{"formula": "(11-1) Ba₂Mg₃F₁₀ surface", "sg": "C2/m", "xc": "r²SCAN", "surface energy [J/m2]": 0.7}
{"formula": "Cu2TeSe2", "sg": "C2/m", "case": "(112) surface", "xc": "r²SCAN+rVV10", "surface energy [J/m2]": 0.1}
{"formula": "(110) HfTe₄Cl₆ surface", "sg": "P-1", "xc": "r²SCAN+rVV10", "surface energy [J/m2]": 0.1}
{"formula": "(102) LaIr₂Ge₂ surface", "sg": "P4/nmm", "xc": "r²SCAN", "surface energy [J/m2]": 1.4}
{"formula": "(110) Ta₅W₃ surface", "sg": "P4/mmm", "xc": "r²SCAN+rVV10", "surface energy [J/m2]": 3.2}
{"formula": "(211) YCrB₄ surface", "sg": "Pbam", "xc": "PBEsol", "surface energy [J/m2]": 2.8}
{"formula": "(10-12) Ni₂Ge surface", "sg": "P6₃/mmc", "case": "without spin polarization", "xc": "r²SCAN", "surface energy [J/m2]": 1.6}
{"formula": "(101) chalcopyrite-type CuPN₂ surface", "xc": "r²SCAN", "remark": "may be polar", "surface energy [J/m2]": 1.8}
{"formula": "Pd6Si", "sg": "Cmcm", "case": "(101) surface", "xc": "r²SCAN", "surface energy [J/m2]": 1.6}
{"formula": "(221) Mn₆CoOs surface", "sg": "Cmmm", "xc": "r²SCAN", "surface energy [J/m2]": 2.1}
{"formula": "(103) Mg₃Ga₃Al surface", "sg": "Imm2", "xc": "r²SCAN", "surface energy [J/m2]": 0.7}
{"formula": "(101) BeSiSb₂ surface", "sg": "I-42d", "xc": "r²SCAN", "surface energy [J/m2]": 0.8}
{"formula": "(116) SnO surface", "sg": "Cmce", "xc": "r²SCAN+rVV10", "surface energy [J/m2]": 0.3}
{"formula": "(02-1) Y₉U₅O₂₈ surface", "sg": "P-1", "xc": "r²SCAN", "surface energy [J/m2]": 0.8}
{"formula": "(131) V₅Cr surface", "sg": "Cmmm", "xc": "r²SCAN+rVV10", "surface energy [J/m2]": 2.8}
{"formula": "La4CoSn", "sg": "C2/m", "case": "(60-1) surface", "xc": "r²SCAN", "surface energy [J/m2]": 0.7}
{"formula": "(112) Tb₅Tl₃ surface", "sg": "I4/mcm", "xc": "r²SCAN", "surface energy [J/m2]": 1.1}
{"formula": "(111) Sr₂Pd₃Bi₅ surface", "sg": "Cmc2₁", "xc": "r²SCAN+rVV10", "surface energy [J/m2]": 0.7}
{"formula": "Nb3Ga2", "sg": "P4/mbm", "case": "(211) surface", "xc": "r²SCAN", "surface energy [J/m2]": 2.3}
{"formula": "Zr3GeO8", "sg": "I-42m", "case": "(105) surface", "xc": "r²SCAN+rVV10", "surface energy [J/m2]": 1.8}
{"formula": "NbCl4", "sg": "C2/m", "case": "(110) surface", "xc": "r²SCAN+rVV10", "surface energy [J/m2]": 0.3}
{"formula": "(210) Ba₂CaTeO₆ surface", "sg": "Fm-3m", "xc": "r²SCAN", "surface energy [J/m2]": 1.3}
{"formula": "(11-20) TlSb surface", "sg": "P6₃mc", "xc": "r²SCAN", "surface energy [J/m2]": 0.2}
{"formula": "(411) Ta₅GaSn₂ surface", "sg": "I4/mcm", "xc": "r²SCAN", "surface energy [J/m2]": 2.0}
{"formula": "(010) CsTlMnCl₄ surface", "sg": "P2₁/m", "xc": "r²SCAN+U+rVV10", "surface energy [J/m2]": 0.2}
{"formula": "(010) SmMnSi₂ surface", "sg": "Cmcm", "xc": "r²SCAN", "surface energy [J/m2]": 1.3}
{"formula": "(111) Sc₅Co₂ surface", "sg": "C2/c", "case": "without spin polarization", "xc": "r²SCAN", "surface energy [J/m2]": 1.3}
{"formula": "C54 TiSi2", "sg": "Fddd", "case": "(311) surface", "xc": "r²SCAN", "surface energy [J/m2]": 1.8}
{"formula": "(10-12) In₂BAs₃O₁₂ surface", "sg": "P6₃/m", "xc": "r²SCAN", "surface energy [J/m2]": 0.9}
{"formula": "(10-10) TiMoN₂ surface", "sg": "P6₃/mmc", "xc": "r²SCAN", "surface energy [J/m2]": 2.1}
{"formula": "(101) HfTiSb surface", "sg": "Pnma", "xc": "r²SCAN", "surface energy [J/m2]": 1.5}
{"formula": "coesite (SiO₂)", "case": "(13-1) face", "xc": "r²SCAN", "surface energy [J/m2]": 2.1, "measured": "SiO2 (amorphous): mean surface energy 0.27 J/m² (surface enthalpy)"}